crystal, system, theory, remark, initial-state ΔBE(O 1s) vs. the O mean in the defect-free film [eV], initial-state ΔBE(O 1s) vs. the same atom without the defect [eV]
low-density a-InGaZnO4 model with ρ = 5.24 g·cm⁻³, "O atom (bonded to 4 In; 3.77 Å from the defect) at an O vacancy (charge +2; the missing O was bonded to 2 In and 2 Zn; nearest metals In at 2.0 Å, Zn at 2.2 Å, Zn at 2.3 Å, Ga at 3.4 Å and Ga at 3.8 Å)", r²SCAN, "not checked against measurements; a learned potential made the glass; includes a lasting rearrangement of the glass; without the cell's charged background, about 0.2 eV higher per unit of positive charge; with the core hole its sign may differ", -0.42, -0.12